First-principles data

[rev-vdW-DF2] subsurface O_i in ScSi(010) (Sc termination), c shortest, b longest, 1.7 O atoms per nm², ground-state site at depth from 2.15 to 4.3 Å (remark: run without spin, though it may be magnetic): largest shift in a host atom's position = 0.22 Å, elastic strain energy stored in the host lattice = 0.53 eV
[rev-vdW-DF2] subsurface interstitial B under the Si-terminated ZrSi2(021) surface, axes c < a < b, 1.6 B atoms/nm², most stable site up to 2.58 Å deep (remark: metastable, as a structure with a displaced host atom lies lower): largest shift in a host atom's position = 0.31 Å, elastic strain energy stored in the host lattice = 0.42 eV
[rev-vdW-DF2] atomic H on the Si/Ti-terminated TiSi(210) surface, axes b < c < a, the most weakly bound atom of an adsorbed layer of 10.3 H atoms/nm² (10 per cell), with the others left on the surface, most stable site: largest H-induced displacement of a host atom (all H atoms in the cell combined) = 0.26 Å, host deformation energy E_def (per cell, all H atoms combined) = 0.73 eV
[rev-vdW-DF2] transition state for diffusion of S into the Si-terminated C54-TiSi2(111) surface, axes a < b < c, 1.5 S atoms/nm², between its most stable site up to 2.15 Å deep and that 2.15 to 4.3 Å deep (remark: the clean surface is partly reconstructed; the saddle leads to a state with a displaced host atom): largest shift in a host atom's position = 1.06 Å, elastic strain energy stored in the host lattice = 3.54 eV
[rev-vdW-DF2] atomic P on the Al/Ru-terminated RuAl(110) surface, 1.3 P atoms/nm², most stable site: largest shift in a host atom's position = 0.09 Å, elastic strain energy stored in the host lattice = 0.11 eV
[rev-vdW-DF2] the transition state for diffusion of P into the Si-terminated tetragonal MoSi2(112) surface, 1.2 P atoms/nm², between its most stable site up to 2.15 Å deep and that 2.15 to 4.3 Å deep (remark: the saddle leads to a state with a displaced host atom): largest shift in a host atom's position = 1.40 Å, elastic strain energy stored in the host lattice = 5.50 eV
[rev-vdW-DF2] interstitial F in the subsurface of Ni/Si-terminated NiSi(010), a, b, c labelled so that b < a < c, 1.7 F atoms per square nanometre, most stable site 2.15 to 4.3 Å beneath the surface: largest shift in a host atom's position = 0.86 Å, elastic strain energy stored in the host lattice = 2.59 eV
[rev-vdW-DF2] interstitial B in the subsurface of Al/Co-terminated CoAl(110), B in its lowest-energy position at depths up to 2.15 Å, 1.5 atoms nm⁻² (remark: run without spin, though it may be magnetic; a host atom moved far off its site): largest shift in a host atom's position = 1.29 Å, elastic strain energy stored in the host lattice = 1.99 eV
[rev-vdW-DF2] saddle point for F migration into the Si/Ti-terminated (0001) surface of Ti5Si3, 2.1 F atoms per nm², between the lowest-energy surface and subsurface (depth ≤ 2.15 Å) sites: largest shift in a host atom's position = 0.14 Å, elastic strain energy stored in the host lattice = 0.33 eV